At the r2SCAN level, triclinic Li₃BO₃ [No. 2] shows a mass density of 2.04 g cm⁻³, an energy above the lowest-energy combination of other phases of 29 meV atom⁻¹ and an E_coh of 5.17 eV/atom.